Simulation summary

BLYP predicts that intermetallic CoNiMn2 (P4/mmm) has a density of electronic states g(E) within roughly 0.4 eV on either side of the Fermi level of 0.724 states/eV per atom, a spin polarisation in the vicinity of the Fermi level of 35.85 % and a largest atomic spin magnetic moment of 3.330 Bohr magnetons.
r2SCAN gives a neutral Pd-on-Ga antisite (6-fold site) in ScPdGa4 (P21/m) (24-atom cell) a density of electronic states g(E) within roughly 0.4 eV on either side of the Fermi level of 0.317 states/eV per atom.
N12 gives Ruddlesden–Popper Ti2Sr3O7 a computed largest gap near E_F of 1.827 eV and a computed ε(lowest unoccupied) − ε(highest occupied) of 1.827 eV. As measured, it has a band gap of 3.2 eV (layered perovskite).
PBEsol gives a lanthanum substitutional on calcium (La_Ca) (9-fold site) in intermetallic Ca5Cu2Cd (Fmmm) (1 in 20) a density of electronic states g(E) within roughly 0.4 eV on either side of the Fermi level of 0.775 states/eV per atom.
TASK gives a neutral Se vacancy (site 2 of 2) in a sheet of Hf2S3Se (36-atom cell) a computed largest gap near E_F of 2.265 eV and a computed ε(lowest unoccupied) − ε(highest occupied) of 0.000 eV.
rev-vdW-DF2 gives intermetallic La2Ir (10-10) (P-3m1) (14.6 Å film) an E_vac − E_F of 2.92 eV.
BEEF-vdW predicts that the (010) face of scandium iron cobalt antimonide ScFeCo2Sb2 (Pmn21) (8.2 Å film) has a density of electronic states g(E) within roughly 0.2 eV on either side of the Fermi level of 0.728 states/eV per atom, a spin polarisation in the vicinity of the Fermi level of 2.75 % and a largest atomic spin magnetic moment of 2.647 Bohr magnetons.
r2SCAN gives a neutral Ca vacancy in Sr2CaSnTe4 (P2/m) (32-atom cell, from the pure elements) a ΔE_f of 5.68 eV.